When (001)-oriented polar orthorhombic HfO2 (space group Pca2_1) between short-circuited titanium-terminated TiN(111) electrodes (8 cation planes thick, rock-salt TiN strained to fit the film, abrupt single-domain model, polarization counted from cubic fluorite, with 1/2 O removed and 1/2 F added for each outermost cation at its top interface, polarized away from the top interface, at the interface that the polarization points away from) is calculated with r2SCAN+rVV10 (remark: not checked against measurements), the interfacial separation (outermost film cations to first electrode plane) is 2.86 Å, the first-layer buckling of the electrode is 0.12 Å, the Bader charge summed over the near half of the electrode, per interface area is 4.39 e/nm², the Bader atomic charge averaged over the film's outermost F atoms is -0.83 e, the Bader atomic charge averaged over the film's outermost O atoms is -1.40 e and the largest outward offset of the film's F from its terminal cation layer is 1.24 Å. We ran r2SCAN+rVV10 on the NiSi2/Al0.86B0.14N/NiSi2 stack in short circuit ((0001)-oriented wurtzite film, Si-terminated (111) electrodes) (8 cation planes thick, ordered alloy with zigzag chains of the rarer cation, fluorite-type NiSi2 strained to fit the film, abrupt single-domain model, at the interface that the polarization points away from) (remark: not checked against measurements; the electrode is strained by up to 5.8%; an electrode reconstructed) and found that its interfacial separation (outermost film cations to first electrode plane) is 2.31 Å, its first-layer buckling of the electrode is 0.68 Å, its Bader charge summed over the near half of the electrode, per interface area is 6.16 e/nm², its Bader atomic charge averaged over the film's outermost N atoms is -2.33 e and its largest outward offset of the film's N from its terminal cation layer is 0.67 Å. We ran r2SCAN+rVV10 on (001)-oriented polar orthorhombic ZrO2 (space group Pca2_1) between short-circuited titanium-terminated TiN(111) electrodes (10 cation planes thick, rock-salt TiN strained to fit the film, abrupt single-domain model, polarization counted from cubic fluorite, at the interface that the polarization points away from) (remark: not checked against measurements) and found that its interfacial separation (outermost film cations to first electrode plane) is 2.78 Å, its first-layer buckling of the electrode is 0.16 Å, its Bader charge summed over the near half of the electrode, per interface area is 5.91 e/nm², its Bader atomic charge averaged over the film's outermost O atoms is -1.41 e and its largest outward offset of the film's O from its terminal cation layer is 1.65 Å. We ran r2SCAN+rVV10 on a shorted capacitor of polar (Pca21) Hf0.5Zr0.5O2 (001) on Ti-ended TiN(111) and under Ta-ended TaN(111) (8 cation planes thick, ordered alloy, rock-salt TiN and rock-salt TaN strained to fit the film, abrupt single-domain model, polarization counted from cubic fluorite, polarized toward the top interface, at the interface that the polarization points toward) (remark: not checked against measurements) and found that its interfacial separation (outermost film cations to first electrode plane) is 2.55 Å, its first-layer buckling of the electrode is 0.35 Å, its Bader charge summed over the near half of the electrode, per interface area is 1.27 e/nm², its Bader atomic charge averaged over the film's outermost O atoms is -1.32 e and its largest outward offset of the film's O from its terminal cation layer is 0.99 Å. We ran r2SCAN+rVV10 on the Mo(110)/w-Al0.67Sc0.33N(0001)/Mo(110) capacitor in short circuit (8 cation planes thick, ordered alloy with zigzag chains of the rarer cation, bcc Mo strained to fit the film, single domain, with In in place of all the outermost cations at its top interface, polarized toward the top interface, at the interface that the polarization points toward) (remark: not checked against measurements; an interface reacted; the film reconstructed here) and found that its interfacial separation (outermost film cations to first electrode plane) is 2.84 Å, its first-layer buckling of the electrode is 0.35 Å, its Bader charge summed over the near half of the electrode, per interface area is 3.16 e/nm², its Bader atomic charge averaged over the film's outermost N atoms is -1.56 e and its largest outward offset of the film's N from its terminal cation layer is 1.67 Å. When a shorted capacitor of polar (Pca21) Hf0.5Zr0.5O2 (001) between Ti-ended TiN(111) electrodes (8 cation planes thick, ordered alloy, rock-salt TiN strained to fit the film, abrupt single-domain model, polarization counted from cubic fluorite, with Y in place of all the outermost cations and 1/2 O removed for each outermost cation at its top interface, polarized away from the top interface, at the interface that the polarization points away from) is calculated with r2SCAN+rVV10 (remark: not checked against measurements; the film became distorted at an interface; the film reconstructed here), the interfacial separation (outermost film cations to first electrode plane) is 2.96 Å, the first-layer buckling of the electrode is 0.10 Å, the Bader charge summed over the near half of the electrode, per interface area is 2.51 e/nm², the Bader atomic charge averaged over the film's outermost O atoms is -1.46 e and the largest outward offset of the film's O from its terminal cation layer is 1.69 Å. When a shorted capacitor of wurtzite ZnO (0001) between Zr(0001) electrodes (8 cation planes thick, hcp Zr strained to fit the film, single domain, at the interface that the polarization points toward) is calculated with r2SCAN+rVV10 (remark: not checked against measurements; an interface reacted), the interfacial separation (outermost film cations to first electrode plane) is 2.11 Å, the first-layer buckling of the electrode is 0.00 Å, the Bader charge summed over the near half of the electrode, per interface area is 21.98 e/nm², the Bader atomic charge averaged over the film's outermost O atoms is -1.51 e and the largest outward offset of the film's O from its terminal cation layer is 3.47 Å. When a shorted capacitor of wurtzite Al0.67Sc0.33N (0001) between Ti-ended TiN(111) electrodes (8 cation planes thick, ordered alloy with zigzag chains of the rarer cation, rock-salt TiN strained to fit the film, single domain, with Ga in place of all the outermost cations at its top interface, polarized away from the top interface, at the interface that the polarization points away from) is calculated with r2SCAN+rVV10 (remark: not checked against measurements; the electrode is strained by up to 5.6%; an interface reacted), the interfacial separation (outermost film cations to first electrode plane) is 2.36 Å, the first-layer buckling of the electrode is 0.07 Å, the Bader charge summed over the near half of the electrode, per interface area is 9.40 e/nm², the Bader atomic charge averaged over the film's outermost N atoms is -1.69 e and the largest outward offset of the film's N from its terminal cation layer is 0.92 Å. We ran r2SCAN+rVV10 on a shorted capacitor of tetragonal (P4mm) PbTiO3 (001) between O-ended IrO2(110) electrodes (11 cation planes thick, ending in PbO, rutile IrO2 strained to fit the film, single domain, at the interface that the polarization points toward) (remark: not checked against measurements; an electrode reconstructed; an interface reacted) and found that its interfacial separation (outermost film cations to first electrode plane) is 1.63 Å, its first-layer buckling of the electrode is 0.09 Å, its Bader charge summed over the near half of the electrode, per interface area is -3.13 e/nm², its Bader atomic charge averaged over the film's outermost O atoms is -1.14 e and its largest outward offset of the film's O from its terminal cation layer is -0.47 Å. When a shorted capacitor of wurtzite Al0.67Sc0.33N (0001) on Al(111) and under Ru(0001) (8 cation planes thick, ordered alloy with zigzag chains of the rarer cation, fcc Al and hcp Ru strained to fit the film, abrupt single-domain model, polarized away from the top interface, at the interface that the polarization points away from) is calculated with r2SCAN+rVV10 (remark: not checked against measurements), the interfacial separation (outermost film cations to first electrode plane) is 2.55 Å, the first-layer buckling of the electrode is 0.23 Å, the Bader charge summed over the near half of the electrode, per interface area is 1.85 e/nm², the Bader atomic charge averaged over the film's outermost N atoms is -1.93 e and the largest outward offset of the film's N from its terminal cation layer is 0.82 Å. When a shorted capacitor of wurtzite Al0.86B0.14N (0001) between Nb-ended NbN(111) electrodes (8 cation planes thick, ordered alloy with zigzag chains of the rarer cation, rock-salt NbN strained to fit the film, single domain, at the interface that the polarization points away from) is calculated with r2SCAN+rVV10 (remark: not checked against measurements; an electrode reconstructed; an interface reacted), the interfacial separation (outermost film cations to first electrode plane) is 2.59 Å, the first-layer buckling of the electrode is 0.41 Å, the Bader charge summed over the near half of the electrode, per interface area is 5.52 e/nm², the Bader atomic charge averaged over the film's outermost N atoms is -2.24 e and the largest outward offset of the film's N from its terminal cation layer is 1.11 Å. We ran r2SCAN+rVV10 on a shorted capacitor of polar (Pca21) Hf0.5Zr0.5O2 (001) between Mo(110) electrodes (8 cation planes thick, ordered alloy, bcc Mo strained to fit the film, abrupt single-domain model, polarization counted from cubic fluorite, with V in place of all the outermost cations and 1/2 O added for each outermost cation at its top interface, polarized away from the top interface, at the interface that the polarization points toward) (remark: not checked against measurements; the film reconstructed here) and found that its interfacial separation (outermost film cations to first electrode plane) is 2.58 Å, its first-layer buckling of the electrode is 0.30 Å, its Bader charge summed over the near half of the electrode, per interface area is 0.47 e/nm², its Bader atomic charge averaged over the film's outermost O atoms is -1.26 e and its largest outward offset of the film's O from its terminal cation layer is 1.11 Å.